Computed values

According to LDA, a neutral N-on-S antisite in C2N2NiS2 (space group C2/m) (42-atom host supercell, chemical potentials taken from the elemental phases) (remark: doubtful: it includes the strain energy of another functional's geometry) has a formation energy of 1.36 eV.

According to HSE06, a neutral Ga monovacancy (4-fold site) in Ga2NiPtSr (space group P4/nmm) (30-atom host supercell, chemical potentials taken from the elemental phases) (remark: doubtful: it includes the strain energy of another functional's geometry) has a formation energy of 1.72 eV.